Calculated properties

formula  theory  remark  0 K thermochemical limit for the reaction [eV]
gas-phase dissociative ionization e⁻ + P(NMe2) → P + NMe2⁺ (rearranged) + 2 e⁻  ωB97M-V//ωB97X-D3(BJ)  not checked against measurements  8.76
gas-phase dissociative ionization e⁻ + GaMe(OtBu) → Ga(OtBu)⁺ + CH3 + 2 e⁻  CCSD(T)//ωB97X-D3(BJ)  not checked against measurements  9.75
gas-phase dissociative ionization e⁻ + Si(GeH3)(NMe2)3 → Si(GeH3)(NMe2)2⁺ + NMe2 + 2 e⁻  ωB97M-V//ωB97X-D3(BJ)  not checked against measurements  9.27
gas-phase ion-pair formation e⁻ + Si(OH)(OEt)2 → Si(OEt)2⁺ + OH⁻ + e⁻  CCSD(T)//ωB97X-D3(BJ)  not checked against measurements  9.97
gas-phase dissociative ionization e⁻ + BMe3(PMe3) → BMe3 + PMe3⁺ + 2 e⁻  PBE0-D3(BJ)//ωB97X-D3(BJ)  not checked against measurements  8.41
the gas-phase dissociative electron attachment e⁻ + AsH(NEtMe)2 → AsH(NEtMe) + NEtMe⁻  PBE0-D3(BJ)//ωB97X-D3(BJ)  not checked against measurements  1.66
gas-phase ion-pair formation e⁻ + SbH2(NHtBu) → SbH(NHtBu)⁺ + H⁻ + e⁻  CCSD(T)//ωB97X-D3(BJ)  not checked against measurements  8.58
gas-phase dissociative ionization e⁻ + Nb(O)H(OiPr)2 → NbH(OiPr)2 + O⁺ + 2 e⁻  ωB97M-V//ωB97X-D3(BJ)  not checked against measurements  21.30